{"compound": "LaZrAgN", "space_group": "Cmcm", "method": "r2SCAN meta-GGA", "enthalpy of formation [eV per atom]": -1.07}
{"compound": "Ca2Au2Cu3", "space_group": "C2/m, no. 12", "system": "uniaxial strain ε = +2.4% along [001]", "method": "r2SCAN meta-GGA", "DOS near EF (about ±0.2 eV) [states/eV per atom]": 0.297, "ΔE vs. the undeformed cell [meV atom⁻¹]": 1.918, "stress along the uniaxial loading direction (positive for tension) [GPa]": 1.497}
{"compound": "GaInPAs", "space_group": "Pmm2, no. 25", "system": "at 2 GPa", "method": "HSE06 hybrid DFT", "longest P bond length in the first coordination shell [Å]": 2.523, "volumetric change [%]": -2.515}
{"compound": "CoNi5", "space_group": "P-62m, no. 189", "system": "-1% biaxial strain parallel to (0001)", "method": "TM", "magnetic moment per atom [μ_B/atom]": 0.84}